DFT results

We ran PBEsol on a 2-atom Ru cluster on bare GaN(10-10) (lowest form found, unreacted with the surface) (remark: the same calculation in r2SCAN+rVV10 missed its lab check) and found that its energy gain per atom on clustering of isolated adatoms (positive if clustering is favourable) is 1.20 eV, its detachment energy of one atom to an isolated adatom is 2.41 eV, its E_form per atom (vs. bulk metal) is 2.90 eV and its cluster binding energy per atom with respect to atoms in vacuum (> 0 if bound) is 4.86 eV.